{"compound": "PtPdTe2", "space_group": "No. 164", "system": "3 + 3 superlattice", "method": "rev-vdW-DF2", "calculated electronic band gap [eV]": 0.00}
{"compound": "PbRuNbLi", "space_group": "No. 216", "method": "WC", "calculated electronic band gap [eV]": 0.51}